{"formula": "*CH3C(C)CH3 → *CH3C(C)CH2 + *H on TaSi2(10-12) (Si-terminated)", "xc": "r2SCAN+rVV10//rev-vdW-DF2", "remark": "the same calculation in rev-vdW-DF2 missed its lab check", "activation energy (Ea) relative to the adsorbed reactant state [eV]": 0.78}
{"formula": "Mo(C2H5)Cl3(ads) → MoCl3(ads) + C2H5(ads) on Mo(110)", "xc": "r2SCAN+rVV10//rev-vdW-DF2", "remark": "the same calculation in rev-vdW-DF2 missed its lab check; a bond is so stretched that an adsorbate may be little more than its pieces; only an estimate, as no saddle converged; the top lies below the separated reactants or products", "activation energy (Ea) relative to the adsorbed reactant state [eV]": 0.15}